[evGW0@r2SCAN] KrH2 (P4_2/mnm, #136): calculated bandgap energy = 13.8 eV